Relaxed structures from a DFT study of Sb on As's site at the Ga core of the perfect 60° dislocation in GaAs (F-43m)

They can include metastable forms and reference structures, such as a clean host or a free molecule. Learned potentials proposed many of the starting structures, and made any amorphous part.

The defect in the dipole's cell (As287Ga288Sb, charge -2), relaxed in r2SCAN:
576
Lattice="18.9511 -19.7375 -0.8986 22.6495 19.7375 0.508 0 0 16.0337" pbc="T T T"
As 24.811 -0.426 -0.231
As 23.011 -3.708 0.003
Ga 18.334 -2.88 -0.005
Ga 25.315 -2.862 0.002
Ga 23.181 -6.17 0.136
As 16.098 -3.754 0.084
As 20.648 -16.859 0.207
Ga 23.025 -16.028 0.205
As 23.188 -13.562 0.233
As 25.601 -10.285 0.227
Ga 20.927 -9.452 0.219
As 20.873 -6.992 0.159
As 27.948 -6.942 0.202
Ga 16.267 -6.194 0.221
Sb 30.371 -3.39 0.164
Ga 16.129 -16.03 0.265
As 16.278 -13.576 0.325
Ga 25.551 -12.772 0.251
Ga 18.581 -12.739 0.263
As 18.623 -10.284 0.264
Ga 27.946 -9.452 0.27
Ga 30.31 -6.084 0.281
Ga 14.067 -9.481 0.385
As 14.011 -7.059 0.388
Ga 11.645 -3.018 0.415
As 11.138 -0.645 0.382
As 11.783 -10.29 0.512
Ga 33.018 -2.696 0.505
Ga 9.474 -6.367 0.622
As 7.161 -7.046 0.728
As 9.471 -3.985 0.745
As 40.443 -0.433 0.66
As 33.565 -0.279 0.719
Ga 35.955 0.456 0.675
As 36.474 2.879 0.834
Ga 5.17 -2.853 0.879
Ga 1.205 0.444 1.047
Ga 32.13 3.966 1.011
Ga 34.44 7.04 0.962
As 5.709 -0.439 1.072
Ga 8.132 0.334 1.071
As 8.822 2.742 1.136
As 32.128 6.358 1.066
As 29.893 3.115 1.172
Ga 29.813 10.284 1.169
Ga 11.359 3.449 1.274
As 11.317 5.998 1.253
Ga 13.653 6.92 1.336
Ga 27.559 7.084 1.256
As 13.66 9.438 1.281
As 27.52 9.503 1.268
Ga 25.33 13.594 1.346
Ga 25.444 3.75 1.417
As 18.406 6.15 1.414
As 25.311 6.195 1.36
Ga 20.711 6.982 1.41
As 20.67 9.444 1.383
Ga 16.003 10.268 1.355
Ga 22.972 10.285 1.358
As 23.028 12.741 1.385
As 16.072 12.755 1.358
Ga 18.429 13.56 1.401
As 25.505 16.044 1.423
As 14.445 -0.543 1.545
As 16.255 2.833 1.469
As 23.21 2.863 1.51
Ga 18.556 3.684 1.498
As 18.638 16.023 1.46
Ga 21.004 16.868 1.471
As 21.358 -0.44 1.748
Ga 16.674 0.386 1.669
Ga 23.613 0.422 1.735
As 28.249 -0.318 1.803
As 19.516 -3.717 2.02
Ga 21.791 -2.88 1.98
Ga 30.283 0.884 2.036
As 26.573 -3.653 2.064
Ga 14.931 -2.927 2.071
Ga 19.538 -16.022 2.22
Ga 22.039 -12.735 2.238
As 22.091 -10.27 2.225
Ga 24.422 -9.454 2.222
As 17.419 -7.014 2.225
As 24.389 -6.978 2.156
Ga 19.698 -6.171 2.155
Ga 26.718 -6.134 2.184
Ga 28.884 -2.715 2.217
As 17.205 -16.88 2.256
As 19.71 -13.564 2.26
Ga 15.178 -12.73 2.344
As 29.121 -10.323 2.294
Ga 17.482 -9.46 2.274
As 31.487 -6.912 2.33
As 15.197 -10.295 2.374
Ga 12.87 -6.264 2.41
As 12.749 -3.852 2.398
Ga 10.638 -9.52 2.54
Ga 33.862 -6.122 2.456
As 34.059 -3.64 2.528
As 10.613 -7.122 2.598
Ga 36.48 -2.863 2.581
As 37.001 -0.431 2.671
Ga 39.368 0.421 2.674
Ga 6.073 -6.203 2.757
Ga 8.461 -3.092 2.791
Ga 32.58 0.718 2.764
As 6.159 -3.773 2.857
Ga 35.459 3.783 2.861
As 35.537 6.209 2.944
As 2.277 -0.412 3.046
As 33.167 3.082 2.982
As 9.047 -0.726 3.096
Ga 4.651 0.438 3.076
As 5.206 2.864 3.105
Ga 7.653 3.619 3.137
Ga 30.992 7.118 3.095
As 30.964 9.52 3.15
Ga 28.762 3.914 3.188
As 7.761 6.109 3.161
As 28.712 6.323 3.244
Ga 10.141 6.889 3.237
As 12.673 2.704 3.314
Ga 12.496 10.307 3.274
Ga 26.392 10.312 3.288
As 26.425 12.748 3.334
Ga 13.147 0.237 3.429
As 26.59 2.936 3.432
Ga 14.991 3.634 3.433
As 14.881 6.117 3.364
As 21.882 6.161 3.419
Ga 17.207 6.964 3.406
Ga 24.159 7.012 3.368
As 17.182 9.44 3.368
As 24.112 9.461 3.354
Ga 19.509 10.264 3.387
As 19.575 12.729 3.403
Ga 21.902 13.568 3.4
Ga 24.436 16.894 3.444
As 19.766 2.857 3.526
Ga 22.04 3.704 3.499
As 22.105 16.025 3.465
As 17.895 -0.446 3.72
Ga 20.155 0.41 3.713
Ga 27.027 0.524 3.75
As 24.81 -0.425 3.782
As 22.999 -3.709 4.018
Ga 18.333 -2.88 4.003
Ga 25.299 -2.867 4.022
Ga 23.18 -6.171 4.145
As 16.097 -3.754 4.092
As 20.648 -16.859 4.215
Ga 23.025 -16.026 4.213
As 23.189 -13.56 4.242
As 25.606 -10.278 4.236
Ga 20.926 -9.453 4.228
As 20.872 -6.993 4.167
As 27.957 -6.923 4.212
Ga 16.266 -6.194 4.229
As 30.338 -3.433 4.213
Ga 16.124 -16.032 4.273
As 16.277 -13.578 4.333
Ga 25.554 -12.767 4.26
Ga 18.579 -12.74 4.272
As 18.622 -10.285 4.272
Ga 27.953 -9.44 4.278
Ga 30.298 -5.984 4.293
Ga 14.066 -9.48 4.393
As 14.011 -7.058 4.397
Ga 11.644 -3.018 4.423
As 11.138 -0.645 4.392
As 11.783 -10.29 4.52
Ga 32.883 -2.73 4.512
Ga 9.474 -6.368 4.63
As 7.162 -7.047 4.736
As 40.441 -0.433 4.671
As 33.533 -0.314 4.728
Ga 35.934 0.443 4.682
As 9.471 -3.986 4.753
As 36.469 2.87 4.843
Ga 5.171 -2.853 4.887
Ga 32.13 3.965 5.02
Ga 34.44 7.04 4.97
As 5.711 -0.439 5.081
Ga 8.134 0.333 5.079
Ga 1.204 0.444 5.056
As 8.822 2.743 5.145
As 32.127 6.358 5.074
As 29.893 3.114 5.175
Ga 29.813 10.283 5.177
Ga 11.36 3.449 5.282
As 11.317 5.999 5.263
Ga 13.654 6.918 5.347
Ga 27.559 7.084 5.266
As 13.663 9.434 5.295
As 27.52 9.503 5.276
Ga 25.442 3.756 5.43
As 18.407 6.15 5.423
As 25.309 6.2 5.371
Ga 20.711 6.982 5.419
As 20.671 9.444 5.391
Ga 16.004 10.27 5.364
Ga 22.973 10.285 5.367
As 23.029 12.741 5.394
As 16.068 12.758 5.368
Ga 18.427 13.557 5.411
Ga 25.331 13.594 5.355
As 25.506 16.044 5.432
As 16.255 2.832 5.479
As 23.209 2.864 5.519
Ga 18.556 3.684 5.507
As 18.642 16.02 5.477
Ga 21.007 16.867 5.482
As 14.445 -0.543 5.554
Ga 16.674 0.386 5.678
Ga 23.61 0.422 5.744
As 21.355 -0.439 5.758
As 28.268 -0.353 5.785
As 19.511 -3.718 6.03
Ga 21.784 -2.88 5.992
Ga 30.282 0.879 6.024
As 26.601 -3.653 6.059
Ga 14.931 -2.928 6.079
Ga 28.952 -2.763 6.141
Ga 19.537 -16.023 6.228
Ga 22.039 -12.735 6.247
As 22.092 -10.27 6.233
Ga 24.423 -9.453 6.23
As 17.418 -7.015 6.233
As 24.388 -6.978 6.165
Ga 19.697 -6.172 6.164
Ga 26.715 -6.131 6.19
As 17.203 -16.88 6.264
As 19.71 -13.564 6.268
As 29.121 -10.319 6.302
Ga 17.481 -9.46 6.282
As 31.48 -6.889 6.324
Ga 15.177 -12.731 6.352
As 15.197 -10.296 6.382
Ga 12.87 -6.264 6.419
As 12.749 -3.852 6.406
Ga 10.638 -9.521 6.548
Ga 33.856 -6.118 6.467
As 34.028 -3.638 6.519
As 10.613 -7.122 6.606
Ga 36.459 -2.862 6.581
As 36.989 -0.432 6.68
Ga 39.361 0.421 6.683
Ga 6.074 -6.204 6.765
Ga 8.462 -3.092 6.8
Ga 32.57 0.715 6.767
As 6.161 -3.773 6.865
Ga 35.457 3.781 6.868
As 33.166 3.078 6.99
As 35.537 6.207 6.952
As 9.048 -0.726 7.105
As 2.277 -0.412 7.054
Ga 4.651 0.438 7.084
As 5.206 2.864 7.113
Ga 7.652 3.62 7.146
Ga 30.992 7.116 7.103
Ga 28.764 3.907 7.196
As 7.761 6.111 7.17
Ga 10.141 6.892 7.246
As 30.963 9.519 7.158
As 12.673 2.704 7.323
As 28.713 6.318 7.252
Ga 12.491 10.322 7.275
Ga 26.393 10.312 7.296
As 26.426 12.747 7.342
Ga 13.147 0.237 7.438
As 26.596 2.919 7.431
Ga 14.99 3.633 7.442
As 14.881 6.117 7.374
As 21.882 6.161 7.428
Ga 17.207 6.964 7.414
Ga 24.159 7.014 7.379
As 17.182 9.441 7.377
As 24.112 9.462 7.363
Ga 19.509 10.264 7.396
As 19.575 12.728 7.412
Ga 21.901 13.568 7.409
As 19.766 2.857 7.535
Ga 22.039 3.704 7.508
As 22.105 16.025 7.475
Ga 24.436 16.894 7.453
As 17.894 -0.447 7.729
Ga 20.153 0.41 7.722
Ga 27.044 0.499 7.739
As 24.815 -0.428 7.784
As 23.009 -3.708 8.019
Ga 18.33 -2.881 8.012
Ga 25.315 -2.868 8.019
As 16.095 -3.755 8.101
As 20.647 -16.858 8.223
Ga 23.025 -16.026 8.222
As 23.19 -13.56 8.25
As 25.607 -10.277 8.244
Ga 20.926 -9.453 8.236
As 20.872 -6.993 8.175
As 27.958 -6.921 8.218
Ga 16.266 -6.194 8.238
Ga 23.179 -6.171 8.153
As 30.346 -3.437 8.188
Ga 16.122 -16.033 8.282
As 16.276 -13.579 8.342
Ga 25.554 -12.767 8.268
Ga 18.579 -12.74 8.28
As 18.622 -10.285 8.281
Ga 27.953 -9.437 8.287
Ga 30.302 -5.984 8.298
Ga 14.066 -9.481 8.402
As 14.01 -7.059 8.405
Ga 11.645 -3.017 8.432
As 11.139 -0.644 8.401
As 11.783 -10.29 8.529
Ga 32.88 -2.735 8.517
Ga 9.474 -6.367 8.638
As 7.162 -7.047 8.745
As 40.439 -0.433 8.677
As 33.519 -0.313 8.736
Ga 35.923 0.442 8.692
As 9.471 -3.985 8.762
Ga 5.172 -2.853 8.895
As 36.466 2.868 8.851
Ga 32.131 3.963 9.027
Ga 34.44 7.04 8.978
As 5.711 -0.439 9.089
Ga 8.133 0.333 9.087
Ga 1.203 0.444 9.063
As 32.127 6.356 9.082
As 8.822 2.742 9.153
As 29.894 3.114 9.187
Ga 29.813 10.283 9.185
Ga 11.359 3.449 9.291
As 11.317 6 9.27
Ga 27.56 7.082 9.272
As 13.66 9.442 9.298
As 27.521 9.502 9.285
Ga 25.447 3.747 9.429
As 18.406 6.15 9.431
As 25.311 6.193 9.376
Ga 13.652 6.923 9.354
Ga 20.711 6.982 9.427
As 20.671 9.443 9.399
Ga 16.003 10.272 9.372
Ga 22.973 10.285 9.376
As 23.029 12.741 9.402
As 16.067 12.759 9.375
Ga 18.425 13.559 9.419
Ga 25.331 13.594 9.363
As 25.508 16.044 9.439
As 16.255 2.831 9.487
As 23.211 2.862 9.525
Ga 18.556 3.684 9.515
As 18.63 16.022 9.478
Ga 21 16.868 9.488
As 14.445 -0.544 9.563
Ga 16.674 0.385 9.687
Ga 23.612 0.42 9.745
As 21.357 -0.44 9.763
As 28.268 -0.353 9.789
As 19.513 -3.718 10.036
Ga 21.787 -2.881 9.992
Ga 30.279 0.883 10.049
As 26.6 -3.653 10.061
Ga 14.93 -2.928 10.088
Ga 28.953 -2.764 10.114
Ga 19.536 -16.023 10.236
As 22.092 -10.27 10.242
Ga 24.423 -9.454 10.238
As 17.419 -7.014 10.242
As 24.387 -6.979 10.172
Ga 19.697 -6.172 10.172
Ga 26.714 -6.131 10.195
As 17.202 -16.88 10.272
As 19.709 -13.564 10.276
Ga 22.039 -12.735 10.255
As 29.121 -10.319 10.31
Ga 17.481 -9.46 10.29
As 31.479 -6.888 10.331
Ga 15.177 -12.731 10.361
As 15.197 -10.295 10.39
Ga 12.87 -6.264 10.428
As 12.749 -3.852 10.415
Ga 33.856 -6.118 10.475
As 34.026 -3.639 10.525
Ga 10.638 -9.52 10.557
As 10.613 -7.122 10.615
Ga 36.459 -2.862 10.588
As 36.99 -0.431 10.685
Ga 39.361 0.422 10.689
Ga 6.074 -6.204 10.774
Ga 8.462 -3.092 10.809
Ga 32.571 0.718 10.783
As 6.16 -3.773 10.874
Ga 35.458 3.782 10.876
As 33.167 3.08 10.999
As 35.537 6.208 10.96
As 9.046 -0.726 11.113
As 2.278 -0.412 11.061
Ga 4.652 0.438 11.092
As 5.206 2.864 11.121
Ga 30.992 7.117 11.111
Ga 7.653 3.62 11.154
Ga 28.766 3.91 11.205
As 7.761 6.111 11.178
As 30.964 9.519 11.166
As 12.673 2.703 11.331
As 28.713 6.32 11.261
Ga 10.141 6.891 11.254
Ga 12.49 10.322 11.282
Ga 26.393 10.311 11.304
Ga 13.148 0.236 11.447
As 26.595 2.926 11.438
Ga 14.991 3.632 11.449
As 14.882 6.115 11.378
As 21.883 6.16 11.436
Ga 17.207 6.964 11.422
Ga 24.161 7.01 11.385
As 17.183 9.44 11.383
As 24.112 9.459 11.371
Ga 19.51 10.263 11.403
As 19.576 12.727 11.417
As 26.425 12.747 11.35
Ga 21.902 13.568 11.416
As 19.767 2.857 11.542
Ga 22.041 3.703 11.515
As 22.109 16.024 11.476
Ga 24.438 16.894 11.458
As 17.896 -0.447 11.737
Ga 20.156 0.41 11.729
Ga 27.033 0.51 11.732
As 24.811 -0.428 11.788
As 23.001 -3.71 12.023
Ga 18.334 -2.88 12.02
Ga 25.303 -2.87 12.016
As 16.098 -3.754 12.109
As 20.648 -16.859 12.231
Ga 23.025 -16.026 12.23
Ga 20.927 -9.453 12.244
As 20.872 -6.993 12.184
As 27.957 -6.924 12.223
Ga 16.267 -6.194 12.246
Ga 23.18 -6.172 12.16
As 30.337 -3.432 12.165
Ga 16.125 -16.032 12.291
As 16.277 -13.578 12.35
As 23.189 -13.56 12.258
Ga 25.554 -12.768 12.277
Ga 18.58 -12.739 12.289
As 18.622 -10.284 12.289
As 25.606 -10.278 12.252
Ga 27.953 -9.441 12.296
Ga 30.297 -5.984 12.303
Ga 14.067 -9.48 12.41
As 14.011 -7.058 12.414
Ga 11.645 -3.018 12.441
As 11.139 -0.646 12.408
As 11.784 -10.289 12.537
Ga 32.885 -2.73 12.526
Ga 9.474 -6.368 12.647
As 40.442 -0.433 12.682
As 33.533 -0.313 12.744
Ga 35.934 0.444 12.701
As 7.161 -7.047 12.753
As 9.471 -3.986 12.77
Ga 5.17 -2.853 12.904
As 36.469 2.871 12.859
Ga 32.132 3.968 13.035
Ga 34.441 7.041 12.987
As 5.71 -0.439 13.097
Ga 8.133 0.333 13.095
Ga 1.204 0.444 13.07
As 32.128 6.36 13.091
As 8.822 2.742 13.161
As 29.896 3.117 13.196
Ga 29.813 10.283 13.194
Ga 11.359 3.448 13.299
As 11.317 5.998 13.278
Ga 27.56 7.082 13.282
As 13.665 9.431 13.297
As 27.52 9.502 13.293
Ga 25.447 3.746 13.441
As 18.407 6.149 13.439
As 25.312 6.193 13.385
Ga 13.654 6.916 13.358
Ga 20.712 6.982 13.436
As 20.671 9.443 13.408
Ga 16.005 10.27 13.379
Ga 22.973 10.284 13.383
As 23.029 12.741 13.41
As 16.07 12.757 13.381
Ga 18.429 13.557 13.424
Ga 25.331 13.594 13.371
As 25.506 16.044 13.448
As 16.256 2.832 13.495
As 23.211 2.862 13.534
Ga 18.557 3.684 13.523
As 18.648 16.019 13.474
Ga 21.011 16.868 13.49
As 14.446 -0.543 13.571
Ga 16.675 0.386 13.695
As 21.358 -0.44 13.773
As 28.249 -0.315 13.782
Ga 23.614 0.421 13.754
As 19.516 -3.717 14.046
Ga 21.791 -2.881 14.004
Ga 28.888 -2.716 14.032
Ga 30.287 0.88 14.041
As 26.576 -3.654 14.057
Ga 14.932 -2.928 14.096
Ga 19.539 -16.022 14.244
Ga 24.423 -9.454 14.246
As 24.389 -6.978 14.181
Ga 19.698 -6.171 14.18
Ga 26.718 -6.136 14.201
As 17.206 -16.88 14.28
As 19.71 -13.563 14.285
Ga 22.04 -12.735 14.263
As 22.092 -10.269 14.25
As 29.122 -10.323 14.318
Ga 17.482 -9.46 14.299
As 17.419 -7.014 14.25
As 31.491 -6.916 14.323
Ga 15.178 -12.731 14.369
As 15.197 -10.295 14.399
Ga 12.87 -6.264 14.436
As 12.75 -3.852 14.424
Ga 33.864 -6.121 14.484
As 34.07 -3.638 14.519
Ga 10.638 -9.52 14.565
As 10.613 -7.122 14.623
Ga 36.487 -2.865 14.583
As 37.002 -0.431 14.693
Ga 39.369 0.422 14.697
Ga 6.073 -6.204 14.782
Ga 8.461 -3.092 14.817
Ga 32.579 0.716 14.784
As 6.159 -3.773 14.882
Ga 35.457 3.782 14.883
As 33.165 3.081 15.006
As 35.537 6.208 14.968
As 9.045 -0.726 15.122
As 2.276 -0.412 15.069
Ga 4.65 0.438 15.1
As 5.205 2.863 15.129
Ga 30.992 7.117 15.121
Ga 7.652 3.618 15.162
Ga 28.765 3.909 15.215
As 7.761 6.109 15.186
As 30.964 9.52 15.175
As 12.672 2.704 15.339
As 28.713 6.319 15.27
Ga 10.141 6.889 15.261
Ga 12.498 10.305 15.28
Ga 26.392 10.312 15.313
As 14.88 6.117 15.388
As 21.883 6.16 15.444
Ga 17.207 6.964 15.43
Ga 24.16 7.011 15.393
As 17.182 9.44 15.392
As 24.112 9.46 15.379
Ga 19.509 10.264 15.412
As 19.575 12.729 15.427
As 26.425 12.747 15.359
Ga 21.901 13.568 15.424
Ga 13.147 0.237 15.454
As 26.595 2.923 15.452
Ga 14.99 3.634 15.457
Ga 22.041 3.703 15.524
As 22.104 16.026 15.488
Ga 24.435 16.894 15.468
As 19.767 2.857 15.551
As 17.897 -0.447 15.745
Ga 20.157 0.41 15.739
Ga 27.035 0.505 15.762
